Computed values

crystal  space group  case  method  bandgap computed using the RPBE functional [eV]
CoRb2S3  C2/m, no. 12  compare: mixture  RPBE  0.30
SnAlNaO4  P-6, no. 174  compare: mixture  RPBE  2.26